Computed values

PtPdTe₄ [P2₁/c, no. 14]; rVV10; calculated energy separation between the highest filled and lowest empty states 0.000 eV
SnSi₁₃ [Cm, no. 8]; DFT-LDA; calculated energy separation between the highest filled and lowest empty states 0.000 eV
SnSi₁₁ [P3m1, no. 156], point defect P_Si (site 7 of 11), 1 in 44; B3LYP; calculated energy separation between the highest filled and lowest empty states 0.000 eV
ordered Sn₀.₂₅Ge₀.₇₅ [Pmn2₁, no. 31], neutral point defect Va_Ge (site 5 of 6), 32-atom cell; GGA-PBEsol; calculated energy separation between the highest filled and lowest empty states 0.000 eV
PbSiC₂ [P3m1, no. 156], point defect Ga_Si (site 1 of 3), 16.7% Ga; r²SCAN; calculated energy separation between the highest filled and lowest empty states 0.000 eV
zincblende gallium antimonide; GGA-PBE; calculated energy separation between the highest filled and lowest empty states 0.000 eV
ordered W₀.₅Mo₀.₅Se₁.₂₅Te₀.₇₅ [Cm, no. 8], neutral point defect Wᵢ, 24-atom cell; SCAN; calculated energy separation between the highest filled and lowest empty states 0.000 eV
W3MoSe7Te [Cm], Sb substituting for W (site 1 of 3), 1 in 6; rev-vdW-DF2; calculated energy separation between the highest filled and lowest empty states 0.000 eV